DFT results

AlN, point defect As(Al), charge -3, spin 1/2, about C1 symmetry, nucleus: Al with 4 N at 1.81 to 1.90 Å, 3.22 Å from the atom with the most spin / DFT-HSE06 (remark: this charge is never the stable one; the isotropic part lacks core polarization) / isotropic ²⁷Al hyperfine coupling a 30.5 MHz / axial ²⁷Al hyperfine coupling b (A∥ = a + 2b) 1.83 MHz
corundum (Al2O3), point defect P(O), charge 0, spin 1/2, about C2 symmetry, nucleus: Al with 6 O at 1.86 to 1.97 Å, 4.71 Å from the atom with the most spin, mean of 2 alike / PBEsol on HSE06 geometries (remark: the isotropic part lacks core polarization) / isotropic ²⁷Al hyperfine coupling a 14.1 MHz / axial ²⁷Al hyperfine coupling b (A∥ = a + 2b) 1.46 MHz